Simulation summary

| crystal | symmetry | functional | remark | maximum zone-center phonon frequency (no LO-TO splitting) [cm^-1] |
|---|---|---|---|---|
| ZnSc2SnO6 | R3 | MACE-MPA-0 (machine-learned potential) | without LO-TO splitting | 613 |
| C8H9N3O2Se2 | P-1 | DFT (LDA) | without LO-TO splitting | 3142 |
| strontium palladium oxide SrPd4O8 | R-3m | MACE-MPA-0 (machine-learned potential) | without LO-TO splitting | 494 |
| Mg2RhAl intermetallic | P63/mmc | DFT-HSE06 | without LO-TO splitting | 344 |